Computed values

Compound  Symmetry  Theory  Plasma frequency [eV]  Rms Fermi velocity [×10⁵ m/s]  Resistivity times mean free path [×10⁻¹⁶ Ω m²]  Lowest plasma frequency [eV]  Highest plasma frequency [eV]  Resistivity times mean free path along best axis [×10⁻¹⁶ Ω m²]
Sn3La5As  P6_3/mcm, hexagonal  DFT-r2SCAN  0.53  2.03  376  0.46  0.64  275